HSE06 hybrid DFT predicts that monoclinic Ca2PdRhF8 (C2/m) has a calculated least direct gap of 2.60 eV and a density of 4.13 g/cm³.